DFT results

MgB2C2 in Pnnm / PBEsol / density: 2.54 g/cm³